the reaction Ir(CH2CHCH2)* → Ir(CH2CHCH)* + H* on Ir(100); optB88-vdW//rev-vdW-DF2 (remark: this method puts whole depositions too far uphill); reaction energy E_rxn, non-interacting separate adsorbates: -0.20 eV
amorphous In-Zn-O with In:Zn = 1:3, O atom (bonded to 3 Zn; to 4 Zn without the defect; 1.91 Å from the defect) at interstitial H (charge +1; as a hydroxyl; nearest metals Zn at 2.4 Å, Zn at 2.4 Å, Zn at 2.6 Å, In at 2.6 Å and In at 2.9 Å); LAK on r2SCAN geometries (remark: such values missed their lab check; a learned potential made the glass; the sign means little, as η is near 1); oxygen-17 quadrupolar coupling C_Q: 1.26 MHz
polar Pca2₁ phase of Hf0.5Zr0.5O2 with 3.12 cat.% Be and compensating vacancies on 1.56% of O sites, (111) film at 0% biaxial strain, one quasi-random Zr16Hf15BeO63 cell, uniform polarization reversal with oxygen crossing the cation planes, through Pbcm; DFT (LDA) (remark: not checked against measurements); polarization reversal barrier: 145.8 meV per formula unit; total energy change on polarization reversal with the dopant configuration frozen: 0.7 meV per formula unit; spontaneous polarisation along c, taken as half the switched charge: 70.9 μC/cm2
gaseous OsOCl4, name: tetrachlorooxoosmium; binary-encounter-Bethe (BEB) theory on G0W0 levels//ωB97X-D3(BJ) (remark: not checked against measurements); total EI cross section (12 eV): 0.330 Å²; total EI cross section (15 eV): 2.59 Å²; total EI cross section (20 eV): 7.30 Å²; total EI cross section (30 eV): 13.7 Å²; total EI cross section (50 eV): 18.8 Å²; total EI cross section (70 eV): 19.8 Å²
Nb4N3 (niobium nitride) in I4/mmm, #139, zirconium substitutional on niobium, the lowest of the inequivalent sites, rich limits set by the pure elements or spontaneous vacancies, ignoring other compounds; RPBE on r2SCAN geometries (remark: not checked against measurements); defect formation energy of dissolved Zr, Nb-rich chemical potentials, bulk Zr reference: -1.13 eV; defect formation energy of dissolved Zr, N-rich chemical potentials, bulk Zr reference: -2.50 eV
F-terminated α-Al2O3(0001) (10.2 F/nm²), reaction Al* + 3 F* + 3 Hacnac(g) → Al vacancy + Al(acnac)3(g) + 3 HF(g) (acnac = 4-iminopent-2-en-2-olate) at a top Al atom (originally bonded to 3 F and 3 O), in a rebuilt form of the surface, 1.37 nm² cell; rev-vdW-DF2//r2SCAN+rVV10 (remark: r2SCAN+rVV10 missed its lab check on which materials etch; the surface has many rebuilt forms, and lower ones may exist); overall ΔE per removed atom: 3.89 eV
ZrO2(-111) (monoclinic, hydroxylated, 2.3 terminal OH + 2.3 bridging OH + 2.3 H2O per nm²), In atom (in C2H6In; bonded to 2 C, and to 2 O of the surface) of the adsorbed product of the step O-H* + InMe3 → O-InMe2* + CH4, coverage 0.75 per nm²; PBEsol ΔSCF on r2SCAN+rVV10 geometries (remark: its lab check passed, but had no case like this; its calibration, in a metal, may not carry over; the product may have lower forms); In 3d5/2 core ionization energy (relative to the vacuum level of the surface with no adsorbate, calibrated using one experimental peak): 449.37 eV
polar Pca2₁ phase of HfO2 with 6.25 cat.% Nd and compensating vacancies on 1.56% of O sites, (111) film at -2% biaxial strain, one quasi-random Hf30Nd2O63 cell, lowest unconstrained path found for polarization reversal in 32 formula units; HSE06 on r2SCAN+rVV10 geometries (remark: not checked against measurements); polarization reversal barrier: 31.9 meV per formula unit
Ag3Sn intermetallic in Pmmn, #59, D0a structure, axes b < c < a; DFT-r2SCAN; Bader atomic charge on Sn, site with 12 Ag neighbours: 0.25 e; net Bader charge of Ag on the site with 8 Ag and 4 Sn nearest neighbors, lower of 2 distinct values: -0.09 e; Bader charge of Ag on the site beside 8 Ag and 4 Sn, the higher of its 2 distinct values: -0.07 e
TaB2 (tantalum boride) in P6/mmm, #191, migration of the iron interstitial; DFT-r2SCAN; Fe magnetic moment in the lowest-energy configuration: 0 μ_B; relaxation volume in the lowest-energy state: 17.5 Å3; nearest iron-boron separation in the lowest-energy state: 1.90 angstrom
reaction CoCp(CO)2* + O* → Co(CO)2* + cyclo[CH(O)CHCHCHCH]* on Co(0001); harmonic transition-state theory on rev-vdW-DF2 (remark: this method missed its lab check on barriers; the path may rise further; a lower path, on which other bonds change too, may exist; only an estimate, as no saddle converged); log10 of the forward rate constant in site⁻¹ s⁻¹ at 200 °C and unit coverages: -16.2; log10 of the forward rate constant in site⁻¹ s⁻¹ at 300 °C and unit coverages: -11.3; log10 of the forward rate constant in site⁻¹ s⁻¹ at 400 °C and unit coverages: -7.8; log10 of the reverse rate coefficient in s⁻¹ per surface site at 300 °C, for unit coverages of the reacting species: -2.7
initially bare Al(110), then modified (added O: 4.4 per nm²), recoil ejection of O from the surface, kick along the outward normal to the O atom, which has 2 O-Al bonds to the surface and is outermost, 0.90 nm² cell at 0 K; r2SCAN+rVV10 on r2SCAN geometries (remark: the same calculation in r2SCAN missed its lab check on differences between elements' cohesive energies); energy to remove a neutral O atom to infinity without relaxation: 8.59 eV